Relaxed structures from a DFT study of a vacancy of Zn in ZnTe (F-43m)

They can include metastable forms and reference structures, such as a clean host or a free molecule. Learned potentials proposed many of the starting structures, and made any amorphous part.

A periodic cell (Te128Zn127, charge -2), relaxed in DD-r2SCAN (12.7% exact exchange):
255
Lattice="-12.2229 12.2229 12.2229 12.2229 -12.2229 12.2229 12.2229 12.2229 -12.2229" pbc="T T T"
Zn 12.225 9.162 -9.155
Zn 9.172 12.219 -9.158
Te 13.751 7.64 -7.628
Te 10.699 10.694 -7.632
Te 7.642 13.748 -7.635
Zn 12.217 6.107 -6.099
Zn 9.174 9.157 -6.103
Zn 6.118 12.219 -6.105
Te 13.751 4.585 -4.581
Te 4.584 7.639 -4.583
Te 10.696 7.64 -4.581
Te 7.645 10.694 -4.578
Te 4.584 13.749 -4.581
Zn 12.217 3.067 -3.06
Zn 3.052 6.112 -3.054
Zn 9.178 6.107 -3.06
Zn 6.122 9.162 -3.052
Zn 3.057 12.222 -3.054
Zn 6.118 15.273 -3.052
Zn 18.31 3.085 -3.031
Zn 15.191 6.176 -2.99
Zn 12.286 9.08 -2.99
Zn 9.196 12.199 -3.031
Te 1.526 1.528 -1.528
Te 7.637 1.526 -1.528
Te 13.751 1.538 -1.526
Te 19.857 1.534 -1.526
Te 4.584 4.583 -1.528
Te 10.696 4.585 -1.526
Te 16.801 4.614 -1.522
Te 1.523 7.64 -1.526
Te 7.649 7.64 -1.526
Te 4.586 10.694 -1.526
Te 10.724 10.69 -1.522
Te 7.645 13.746 -1.526
Te 1.526 13.751 -1.528
Te 4.583 16.806 -1.528
Te 1.528 19.863 -1.531
Te 13.843 7.733 -1.433
Zn 12.286 6.176 -0.086
Zn 0 -0.001 0.003
Zn 12.225 0.011 -0.004
Zn 18.33 0.011 0.006
Zn 3.055 3.056 0.001
Zn 9.174 3.063 -0.009
Zn 15.278 3.097 0.001
Zn 6.122 6.114 -0.004
Zn 3.055 9.167 0.001
Zn 9.208 9.167 0.001
Zn 6.122 12.22 0.006
Zn 3.055 15.278 0.001
Zn 0 18.335 -0.002
Te 1.528 -1.529 1.532
Te 7.638 -1.527 1.53
Te 13.751 -1.524 1.527
Te 19.861 -1.527 1.529
Te -1.527 1.526 1.53
Te 4.583 1.528 1.53
Te 10.699 1.534 1.528
Te 16.804 1.538 1.527
Te 1.526 4.583 1.529
Te 7.645 4.588 1.528
Te 13.755 4.614 1.524
Te 4.586 7.64 1.527
Te 10.724 7.644 1.524
Te 1.523 10.694 1.527
Te 7.649 10.694 1.527
Te 4.584 13.751 1.529
Te 1.526 16.806 1.53
Te -1.529 19.861 1.53
Zn 12.245 3.085 3.033
Zn 9.196 6.135 3.033
Zn 15.365 6.176 2.992
Zn 12.286 9.254 2.992
Zn 6.107 -3.051 3.068
Zn 12.223 -3.053 3.055
Zn 3.06 -0.003 3.068
Zn 9.172 0.008 3.053
Zn 15.283 0.011 3.053
Zn 0.003 3.05 3.064
Zn 6.118 3.061 3.053
Zn 18.338 3.067 3.061
Zn 3.057 6.112 3.056
Zn -0.012 9.162 3.054
Zn 6.122 9.172 3.053
Zn 3.052 12.222 3.055
Zn 9.178 12.227 3.061
Zn -0.009 15.273 3.053
Zn 6.107 15.284 3.064
Zn 3.05 18.337 3.068
Te 7.634 -4.583 4.591
Te 13.749 -4.585 4.584
Te 19.86 -4.585 4.583
Te 4.581 -1.529 4.595
Te 10.696 -1.527 4.583
Te 16.806 -1.527 4.584
Te 1.528 1.523 4.591
Te 7.642 1.531 4.582
Te 13.751 1.534 4.58
Te -1.526 4.58 4.588
Te 4.584 4.585 4.583
Te 10.701 4.59 4.578
Te 16.804 4.585 4.583
Te 1.526 7.639 4.584
Te 7.645 7.64 4.58
Te 13.754 7.644 4.554
Te -1.535 10.694 4.58
Te 4.584 10.696 4.584
Te 10.696 10.694 4.583
Te 1.526 13.749 4.583
Te 7.636 13.754 4.588
Te -1.532 16.803 4.582
Te 4.582 16.811 4.591
Zn 6.087 -6.088 6.142
Zn 12.214 -6.108 6.118
Zn 15.278 -3.056 6.112
Zn 9.159 -3.046 6.12
Zn 0.023 -0.024 6.142
Zn 6.115 0.005 6.124
Zn 12.225 0.008 6.106
Zn -3.047 3.046 6.122
Zn 3.065 3.048 6.12
Zn 9.176 3.065 6.102
Zn 15.288 3.063 6.105
Zn 0.003 6.103 6.118
Zn 6.118 6.115 6.107
Zn 12.245 6.135 6.083
Zn -3.064 9.157 6.105
Zn 3.055 9.167 6.112
Zn 9.174 9.177 6.105
Zn -0.009 12.219 6.107
Zn 6.107 12.231 6.118
Zn -3.067 15.268 6.102
Zn 3.045 15.286 6.12
Zn 3.055 -3.056 6.154
Te 7.631 -7.632 7.647
Te 13.749 -7.638 7.642
Te 10.687 -4.583 7.645
Te 7.637 -1.529 7.642
Te 13.748 -1.527 7.64
Te -1.522 1.521 7.647
Te 4.582 1.526 7.642
Te 10.697 1.531 7.637
Te -4.581 4.58 7.643
Te 1.528 4.577 7.645
Te 7.642 4.586 7.637
Te 13.751 4.588 7.633
Te -1.527 7.638 7.642
Te 4.583 7.638 7.64
Te 10.699 7.64 7.633
Te -4.589 10.694 7.633
Te 1.526 10.696 7.64
Te 7.637 10.696 7.642
Te -1.532 13.748 7.637
Te 4.582 13.757 7.645
Te -4.587 16.803 7.637
Te 4.578 -4.579 7.67
Te 1.532 -1.533 7.67
Zn 12.214 -9.162 9.171
Zn 9.137 -6.088 9.191
Zn 12.211 -3.051 9.171
Zn 6.046 -2.969 9.232
Zn 3.142 -0.065 9.232
Zn 9.155 0.004 9.163
Zn 0.023 3.026 9.191
Zn 6.115 3.044 9.163
Zn 12.225 3.061 9.16
Zn -3.051 6.103 9.171
Zn 3.06 6.1 9.171
Zn 9.172 6.115 9.16
Zn 15.283 6.114 9.157
Zn -6.115 9.162 9.157
Zn 0 9.165 9.169
Zn 6.109 9.169 9.169
Zn 12.225 9.172 9.157
Zn -3.062 12.219 9.16
Zn 3.05 12.234 9.171
Zn 9.161 12.231 9.171
Zn -6.116 15.273 9.16
Te 10.687 -7.635 10.697
Te 7.608 -4.579 10.701
Te 10.684 -1.529 10.697
Te 1.532 1.497 10.701
Te 7.637 1.526 10.697
Te -1.524 4.577 10.697
Te 4.581 4.573 10.697
Te 10.696 4.585 10.695
Te -4.584 7.639 10.694
Te 1.528 7.636 10.697
Te 7.638 7.638 10.695
Te -7.641 10.694 10.692
Te -1.529 10.696 10.695
Te 4.581 10.698 10.697
Te 10.694 10.696 10.694
Te 4.489 -1.622 10.789
Zn 6.046 -0.065 12.137
Zn 9.159 -9.16 12.234
Zn 12.211 -6.109 12.229
Zn 9.125 -3.056 12.224
Zn 12.211 -0.003 12.219
Zn -3.049 3.048 12.234
Zn 3.055 3.014 12.224
Zn 9.159 3.048 12.214
Zn -6.113 6.112 12.226
Zn 0.002 6.1 12.229
Zn 6.107 6.1 12.219
Zn -9.168 9.167 12.224
Zn -3.057 9.167 12.224
Zn 3.055 9.167 12.224
Zn 9.166 9.167 12.224
Zn -6.113 12.222 12.221
Zn 6.046 -6.047 12.311
Zn 0.063 -0.065 12.311
Te 4.489 -4.49 13.658
Te 1.62 -1.622 13.658
Te 7.608 -1.533 13.747
Te 4.578 1.497 13.747
Te 7.637 -7.638 13.751
Te 10.684 -4.582 13.75
Te -1.527 1.526 13.75
Te 10.687 1.523 13.751
Te -4.586 4.585 13.753
Te 1.528 4.573 13.75
Te 7.634 4.577 13.751
Te -7.641 7.64 13.755
Te -1.529 7.638 13.752
Te 4.581 7.636 13.75
Zn 6.046 -3.143 15.215
Zn 2.968 -0.065 15.215
Zn 9.155 -6.116 15.284
Zn 9.137 -0.024 15.256
Zn -0.006 3.044 15.284
Zn 6.087 3.026 15.256
Zn -3.062 6.115 15.287
Zn 3.05 6.1 15.276
Zn 9.161 6.103 15.276
Zn 6.109 9.165 15.278
Te 7.637 -4.583 16.806
Te 4.578 -1.533 16.777
Te 1.528 1.526 16.806
Te 7.631 1.521 16.8
Te -1.532 4.586 16.811
Te 4.582 4.577 16.803
Zn 6.115 -6.116 18.324
Zn 3.055 -3.056 18.293
Zn -0.006 0.005 18.324
Zn 6.087 -0.024 18.306
Zn 3.045 3.048 18.328
Zn -3.067 3.066 18.345
Zn 6.107 6.103 18.329
Te 4.581 -4.583 19.852
Te 1.528 -1.529 19.852
Te -1.532 1.531 19.866
Te 4.582 1.523 19.856
Zn 3.05 -0.003 21.38

A periodic cell (Te128Zn127), relaxed in r2SCAN:
255
Lattice="-12.2286 12.2286 12.2286 12.2286 -12.2286 12.2286 12.2286 12.2286 -12.2286" pbc="T T T"
Zn 12.237 9.178 -9.162
Zn 9.187 12.23 -9.163
Te 13.762 7.659 -7.623
Te 10.716 10.707 -7.621
Te 7.656 13.754 -7.629
Zn 12.228 6.117 -6.114
Zn 9.176 9.17 -6.109
Zn 6.122 12.23 -6.098
Te 7.633 4.595 -4.594
Te 10.707 7.649 -4.578
Te 16.81 7.597 -4.617
Te 4.582 7.663 -4.577
Te 7.665 10.707 -4.569
Te 4.59 13.756 -4.573
Zn 6.11 3.066 -3.057
Zn 9.171 6.117 -3.057
Zn 15.285 6.085 -3.069
Zn 6.114 15.294 -3.054
Zn 6.123 9.178 -3.048
Zn 12.239 9.174 -3.047
Zn 3.054 12.232 -3.046
Zn 9.177 12.223 -3.008
Te 1.538 1.533 -1.531
Te 4.587 4.598 -1.53
Te 10.685 4.569 -1.536
Te 16.816 4.571 -1.531
Te 13.743 7.597 -1.542
Te 7.662 7.659 -1.523
Te 4.586 10.699 -1.524
Te 10.768 10.743 -1.5
Te 1.526 13.761 -1.519
Te 7.641 13.763 -1.522
Te 4.587 16.827 -1.531
Zn 0.011 0.003 -0.002
Zn 6.103 0.003 0.003
Zn 12.221 0.003 0.002
Zn 18.349 0.003 -0.002
Zn 9.159 3.048 0.003
Zn 15.285 3.047 0
Zn 3.057 3.068 0
Zn 6.123 6.125 0.001
Zn 12.216 6.085 0
Zn 18.354 6.085 0
Zn 15.285 9.084 0
Zn 3.057 9.164 0
Zn 9.204 9.195 0.003
Zn 6.115 12.224 0.004
Zn 9.192 15.243 0.021
Zn 3.057 15.297 0
Zn 3.057 21.393 0
Te 1.533 -1.53 1.53
Te 7.63 -1.518 1.534
Te 13.754 -1.515 1.531
Te 19.881 -1.518 1.536
Te -1.517 1.527 1.534
Te 4.576 1.533 1.531
Te 10.689 1.528 1.533
Te 16.819 1.527 1.534
Te 1.526 4.598 1.53
Te 7.622 4.57 1.53
Te 13.754 4.571 1.531
Te 19.886 4.569 1.536
Te 4.589 7.644 1.533
Te 10.668 7.597 1.525
Te 16.828 7.597 1.543
Te 1.527 10.699 1.524
Te 7.657 10.707 1.526
Te 4.587 13.761 1.519
Te 1.527 16.827 1.531
Te -1.52 19.891 1.525
Te 13.707 10.504 1.578
Zn 18.332 -3.049 3.047
Zn -0.01 9.178 3.048
Zn 3.059 12.232 3.046
Zn 9.205 12.24 3.039
Zn 6.129 15.281 3.043
Zn 6.109 -3.051 3.067
Zn 12.222 -3.039 3.064
Zn 3.06 -0.005 3.059
Zn 9.156 0.008 3.07
Zn 15.283 0.003 3.064
Zn 18.349 3.049 3.064
Zn 0.003 3.066 3.057
Zn 6.099 3.052 3.073
Zn 12.222 3.051 3.064
Zn -3.058 6.117 3.058
Zn 3.062 6.112 3.067
Zn 9.144 6.088 3.065
Zn 15.285 6.085 3.069
Zn 12.163 9.059 3.123
Zn 6.124 9.177 3.053
Zn 0 15.294 3.054
Zn 3.057 18.354 3.066
Te 7.641 -4.585 4.583
Te 13.753 -4.559 4.592
Te 19.869 -4.576 4.583
Te 4.583 -1.522 4.601
Te 10.694 -1.514 4.592
Te 16.822 -1.518 4.596
Te 1.535 1.534 4.585
Te 7.627 1.529 4.604
Te 13.752 1.528 4.596
Te -1.519 4.595 4.595
Te 4.579 4.583 4.607
Te 10.695 4.579 4.591
Te 16.821 4.569 4.6
Te 7.64 7.644 4.585
Te 13.761 7.597 4.618
Te 1.531 7.663 4.577
Te -1.551 10.707 4.57
Te 4.591 10.711 4.574
Te 10.696 10.689 4.59
Te 1.523 13.756 4.573
Te 7.66 13.758 4.571
Te -1.538 16.824 4.576
Te 4.586 16.798 4.566
Zn 12.228 -6.102 6.102
Zn 18.327 -6.089 6.12
Zn 9.176 -3.057 6.109
Zn 3.059 -3.033 6.147
Zn 15.278 -3.039 6.117
Zn 0.049 -0.006 6.121
Zn 6.095 0.011 6.148
Zn 12.216 0.008 6.13
Zn 3.078 3.014 6.135
Zn 15.282 3.048 6.126
Zn -3.057 3.069 6.115
Zn 9.161 3.061 6.124
Zn -6.115 6.117 6.114
Zn 0.015 6.14 6.109
Zn 6.114 6.126 6.127
Zn 12.22 6.088 6.142
Zn -3.063 9.17 6.109
Zn 3.064 9.19 6.112
Zn 9.166 9.171 6.12
Zn -0.009 12.23 6.099
Zn 6.126 12.237 6.099
Zn -3.058 15.297 6.114
Zn 3.06 15.276 6.103
Zn 6.121 18.316 6.087
Te 10.702 -4.585 7.644
Te 7.646 -1.54 7.639
Te 1.6 4.642 7.64
Te 7.645 4.597 7.641
Te 10.701 7.644 7.646
Te -1.527 7.653 7.646
Te 4.589 7.67 7.636
Te -4.602 10.707 7.621
Te 1.52 10.711 7.633
Te 7.648 10.715 7.637
Te -1.543 13.754 7.629
Te 4.59 13.756 7.633
Te 1.521 16.797 7.629
Te 7.647 16.807 7.638
Te 1.556 -1.486 7.712
Te 13.751 -1.518 7.655
Te -1.51 1.516 7.662
Te 4.589 1.526 7.705
Te 10.682 1.529 7.658
Te -4.577 4.595 7.653
Te 13.756 4.57 7.663
Zn -0.265 3.417 8.907
Zn 6.179 -3.169 9.106
Zn 9.198 -6.141 9.164
Zn 15.28 -6.116 9.162
Zn 12.218 -3.051 9.176
Zn 9.137 0.011 9.19
Zn 12.213 3.052 9.186
Zn 6.065 3.177 9.221
Zn -3.063 6.14 9.187
Zn 9.159 6.126 9.171
Zn 15.285 6.125 9.163
Zn -6.124 9.178 9.162
Zn 0.01 9.18 9.182
Zn 6.12 9.19 9.165
Zn 12.233 9.177 9.162
Zn -3.073 12.23 9.163
Zn 3.059 12.232 9.165
Zn 9.186 12.237 9.159
Zn -0.007 15.278 9.165
Zn 6.12 15.279 9.165
Zn 3.142 -0.046 9.305
Zn 3.167 6.135 9.263
Te 10.72 -7.659 10.699
Te 7.674 -4.632 10.704
Te 13.753 -4.585 10.696
Te 4.635 -1.724 10.651
Te 10.685 -1.521 10.703
Te 7.581 1.526 10.697
Te 10.678 4.583 10.706
Te 13.753 7.644 10.697
Te -4.595 7.663 10.703
Te 1.531 7.66 10.703
Te 7.649 7.67 10.696
Te -7.648 10.699 10.699
Te -1.539 10.711 10.693
Te 4.588 10.713 10.698
Te 10.712 10.711 10.694
Te -4.599 13.756 10.695
Te 1.523 13.756 10.695
Te 7.653 13.756 10.696
Te 4.504 4.534 10.782
Te -1.532 4.642 10.772
Te 2.049 1.458 11.221
Zn 5.981 -0.046 12.144
Zn 6.022 6.135 12.118
Zn 9.183 -9.181 12.226
Zn 12.219 -6.103 12.228
Zn 9.138 -3.033 12.226
Zn 12.227 -0.005 12.225
Zn 9.15 3.014 12.207
Zn -6.105 6.112 12.234
Zn 12.219 6.112 12.223
Zn -3.06 9.19 12.236
Zn 3.057 9.183 12.229
Zn 9.173 9.19 12.222
Zn 0.133 -0.046 12.314
Zn 0.091 6.135 12.339
Te 4.065 1.459 13.237
Te 7.574 -1.486 13.729
Te 1.609 4.534 13.676
Te 7.645 4.642 13.685
Te 10.68 -4.57 13.752
Te -1.467 1.526 13.761
Te 10.701 1.534 13.751
Te -4.565 4.583 13.751
Te -7.64 7.644 13.761
Te -1.536 7.67 13.762
Te 4.582 7.66 13.755
Zn 2.972 -0.046 15.153
Zn 9.165 -0.006 15.237
Zn 0.049 3.177 15.237
Zn 2.946 6.135 15.194
Zn 6.103 -3.055 15.276
Zn -3.045 6.126 15.287
Zn 9.177 6.139 15.27
Zn 6.379 3.417 15.551
Te 4.557 -1.486 16.746
Te 7.635 -4.58 16.807
Te 1.525 1.526 16.753
Te 7.624 1.516 16.796
Te -1.532 4.598 16.817
Te 4.513 4.642 16.817
Zn 3.054 -3.033 18.31
Zn 0.018 0.011 18.309
Zn 6.065 -0.006 18.337
Zn 3.035 3.014 18.322
Zn -3.048 3.061 18.334
Te 4.58 -4.57 19.852
Te 1.531 -1.521 19.857
Te -1.514 1.529 19.854
Te 4.578 1.534 19.873
Te 1.534 4.583 19.85
Zn 3.053 -0.005 21.399
Zn 0.014 3.052 21.385

A periodic cell (Te128Zn127, charge -2), relaxed in r2SCAN:
255
Lattice="-12.2286 12.2286 12.2286 12.2286 -12.2286 12.2286 12.2286 12.2286 -12.2286" pbc="T T T"
Zn 12.231 9.166 -9.16
Zn 9.176 12.225 -9.163
Te 13.758 7.644 -7.631
Te 10.704 10.699 -7.635
Te 7.646 13.754 -7.638
Zn 12.223 6.109 -6.102
Zn 9.178 9.161 -6.106
Zn 6.121 12.225 -6.108
Te 13.757 4.588 -4.583
Te 4.586 7.642 -4.585
Te 10.701 7.644 -4.583
Te 7.649 10.699 -4.58
Te 4.586 13.755 -4.583
Zn 12.223 3.068 -3.061
Zn 3.054 6.115 -3.055
Zn 9.182 6.109 -3.061
Zn 6.124 9.166 -3.053
Zn 3.059 12.227 -3.055
Zn 6.121 15.28 -3.053
Zn 18.318 3.087 -3.033
Zn 15.196 6.179 -2.992
Zn 12.292 9.083 -2.992
Zn 9.2 12.205 -3.033
Te 1.527 1.528 -1.529
Te 13.758 1.54 -1.526
Te 19.866 1.536 -1.527
Te 4.586 4.586 -1.528
Te 10.702 4.588 -1.527
Te 16.808 4.617 -1.523
Te 7.653 7.644 -1.526
Te 4.589 10.699 -1.526
Te 10.731 10.695 -1.523
Te 1.526 13.757 -1.528
Te 7.649 13.752 -1.527
Te 4.586 16.814 -1.529
Te 13.853 7.74 -1.431
Zn 12.292 6.178 -0.088
Zn 0 -0.001 0.003
Zn 12.231 0.011 -0.004
Zn 18.339 0.011 0.006
Zn 3.056 3.057 0.001
Zn 9.178 3.064 -0.01
Zn 15.285 3.099 0.001
Zn 6.124 6.117 -0.004
Zn 3.056 9.171 0.001
Zn 9.212 9.171 0.001
Zn 6.124 12.225 0.006
Zn 3.056 15.286 0.001
Zn 0 18.344 -0.002
Te 1.529 -1.53 1.533
Te 7.642 -1.528 1.531
Te 13.758 -1.525 1.528
Te 19.871 -1.527 1.53
Te -1.528 1.527 1.531
Te 4.586 1.528 1.531
Te 10.704 1.536 1.528
Te 16.812 1.539 1.528
Te 1.526 4.586 1.53
Te 7.649 4.59 1.528
Te 13.761 4.617 1.524
Te 4.589 7.644 1.528
Te 10.731 7.648 1.524
Te 1.524 10.699 1.528
Te 7.653 10.699 1.528
Te 4.586 13.757 1.53
Te 1.527 16.814 1.531
Te -1.529 19.871 1.531
Zn 12.252 3.087 3.034
Zn 9.2 6.138 3.034
Zn 15.373 6.178 2.994
Zn 12.292 9.26 2.994
Zn 6.11 -3.052 3.069
Zn 12.229 -3.055 3.057
Zn 3.061 -0.003 3.069
Zn 9.176 0.008 3.054
Zn 15.29 0.011 3.055
Zn 0.003 3.051 3.066
Zn 6.122 3.063 3.054
Zn 18.347 3.068 3.063
Zn 3.059 6.115 3.057
Zn -0.012 9.166 3.055
Zn 6.124 9.176 3.055
Zn 3.054 12.227 3.057
Zn 9.182 12.233 3.063
Zn -0.009 15.28 3.054
Zn 6.11 15.292 3.066
Zn 3.051 18.346 3.069
Te 7.637 -4.585 4.594
Te 13.756 -4.587 4.587
Te 4.583 -1.53 4.598
Te 10.701 -1.527 4.585
Te 16.814 -1.527 4.587
Te 1.529 1.524 4.594
Te 7.646 1.532 4.584
Te 13.757 1.536 4.582
Te -1.527 4.582 4.59
Te 4.586 4.587 4.585
Te 10.707 4.593 4.579
Te 16.812 4.588 4.584
Te 1.526 7.642 4.587
Te 7.649 7.644 4.582
Te 13.761 7.648 4.555
Te -1.537 10.699 4.582
Te 4.586 10.701 4.587
Te 10.701 10.699 4.584
Te 1.526 13.755 4.585
Te 7.639 13.761 4.59
Te -1.533 16.811 4.584
Te 4.584 16.819 4.594
Zn 6.09 -6.091 6.145
Zn 12.22 -6.111 6.121
Zn 15.285 -3.057 6.115
Zn 9.163 -3.047 6.123
Zn 0.023 -0.024 6.145
Zn 6.118 0.005 6.126
Zn 12.232 0.008 6.109
Zn -3.048 3.047 6.125
Zn 3.067 3.05 6.123
Zn 9.181 3.067 6.105
Zn 15.295 3.064 6.108
Zn 0.003 6.106 6.121
Zn 6.122 6.118 6.109
Zn 12.252 6.138 6.086
Zn -3.065 9.161 6.108
Zn 3.056 9.171 6.115
Zn 9.178 9.182 6.108
Zn -0.009 12.225 6.109
Zn 6.11 12.237 6.121
Zn -3.068 15.275 6.105
Zn 3.046 15.293 6.123
Zn 3.056 -3.057 6.157
Te 13.755 -7.641 7.645
Te 10.692 -4.585 7.649
Te 7.64 -1.53 7.646
Te 13.755 -1.528 7.644
Te 4.584 1.526 7.646
Te 10.702 1.532 7.64
Te -4.583 4.582 7.646
Te 1.529 4.578 7.648
Te 7.646 4.588 7.64
Te 13.757 4.59 7.637
Te -1.528 7.641 7.645
Te 4.586 7.641 7.644
Te 10.704 7.644 7.637
Te -4.591 10.699 7.637
Te 1.527 10.701 7.644
Te 7.64 10.701 7.645
Te -1.533 13.754 7.64
Te 4.584 13.764 7.649
Te -4.589 16.811 7.64
Te 7.635 -7.636 7.651
Te 4.58 -4.581 7.675
Te 1.533 -1.534 7.675
Te -1.522 1.521 7.651
Zn 12.22 -9.166 9.176
Zn 9.141 -6.091 9.196
Zn 12.217 -3.052 9.175
Zn 6.049 -2.969 9.236
Zn 3.145 -0.064 9.237
Zn 9.16 0.005 9.167
Zn 0.023 3.027 9.196
Zn 6.118 3.046 9.167
Zn 12.231 3.063 9.164
Zn -3.052 6.106 9.176
Zn 3.061 6.103 9.175
Zn 9.176 6.118 9.164
Zn 15.29 6.117 9.161
Zn -6.118 9.166 9.161
Zn 0 9.169 9.173
Zn 6.112 9.174 9.173
Zn 12.231 9.177 9.161
Zn -3.064 12.225 9.164
Zn 3.051 12.239 9.175
Zn 9.165 12.237 9.176
Zn -6.119 15.28 9.164
Te 10.692 -7.638 10.702
Te 7.61 -4.581 10.706
Te 13.753 -4.585 10.702
Te 10.688 -1.53 10.702
Te 1.533 1.497 10.706
Te 7.64 1.526 10.702
Te -1.525 4.578 10.702
Te 4.583 4.575 10.702
Te 10.701 4.587 10.699
Te -4.587 7.642 10.699
Te 1.529 7.639 10.702
Te 7.642 7.641 10.7
Te 13.758 7.644 10.697
Te -7.645 10.699 10.697
Te -1.529 10.701 10.7
Te 4.584 10.704 10.702
Te 10.699 10.701 10.699
Te -4.588 13.755 10.699
Te 4.488 -1.626 10.798
Zn 6.049 -0.064 12.141
Zn 9.163 -9.164 12.24
Zn 12.217 -6.111 12.235
Zn 9.129 -3.057 12.229
Zn 12.217 -0.003 12.224
Zn -3.051 3.05 12.24
Zn 3.056 3.015 12.229
Zn 9.163 3.05 12.219
Zn -6.116 6.115 12.232
Zn 0.002 6.103 12.235
Zn 6.11 6.103 12.224
Zn -9.172 9.171 12.229
Zn -3.058 9.171 12.229
Zn 3.056 9.171 12.229
Zn 9.171 9.171 12.229
Zn -6.116 12.227 12.227
Zn 6.049 -6.05 12.318
Zn 0.063 -0.064 12.318
Te 4.488 -4.489 13.661
Te 1.625 -1.626 13.661
Te 7.64 -7.641 13.757
Te 10.688 -4.584 13.757
Te 7.61 -1.534 13.753
Te -1.527 1.526 13.757
Te 4.58 1.497 13.753
Te 10.692 1.524 13.757
Te -4.588 4.587 13.76
Te 1.529 4.575 13.757
Te 7.637 4.578 13.757
Te -7.645 7.644 13.762
Te -1.529 7.641 13.759
Te 4.584 7.639 13.757
Zn 6.049 -3.146 15.222
Zn 2.968 -0.064 15.222
Zn 9.16 -6.119 15.292
Zn 9.141 -0.024 15.263
Zn -0.006 3.046 15.292
Zn 6.09 3.027 15.263
Zn -3.064 6.118 15.295
Zn 3.051 6.103 15.284
Zn 9.165 6.106 15.283
Zn 6.112 9.169 15.285
Te 7.64 -4.585 16.813
Te 4.58 -1.534 16.784
Te 1.529 1.526 16.813
Te 7.635 1.521 16.808
Te -1.533 4.588 16.819
Te 4.584 4.578 16.81
Te 7.64 7.641 16.814
Zn 6.118 -6.119 18.333
Zn 3.056 -3.057 18.302
Zn -0.006 0.005 18.333
Zn 6.09 -0.024 18.314
Zn 3.046 3.05 18.336
Zn 6.11 6.106 18.338
Zn -3.068 3.067 18.354
Te 4.583 -4.585 19.861
Te 1.529 -1.53 19.861
Te -1.533 1.532 19.875
Te 4.584 1.524 19.865
Zn 3.051 -0.003 21.39
